With DFT (PBEsol), we obtain for GST-124 (R-3m) ((0001) biaxial strain, ε = -1.2%) (remark: doubtful) an average DOS within approximately ±0.2 eV of the Fermi level of 0.328 states/eV per atom.

Calculations on rock-salt lanthanum monosulphide (Fm-3m) with PW91+SOC yield an average DOS within approximately ±0.2 eV of the Fermi level of 0.592 states/eV per atom and a mean Fermi velocity ⟨v_F⟩ of 6.732 10⁵ m/s.